Calculated properties

[r²SCAN] ScAgFr₂Br₂Cl₄ in I4/mmm, #139 (remark: without LO-TO splitting): highest optical phonon frequency at Γ = 279 cm^-1
[PBEsol] calcium zinc oxide (Ca₂ZnO₃) in P2₁/m, #11 (remark: without LO-TO splitting): highest optical phonon frequency at Γ = 529 cm^-1
[GFN1-xTB (tight binding)] Al4P2AsSb in Amm2 (remark: without LO-TO splitting): highest optical phonon frequency at Γ = 414 cm^-1
[PBEsol] Sc3SeO2 in Immm (remark: without LO-TO splitting): highest optical phonon frequency at Γ = 416 cm^-1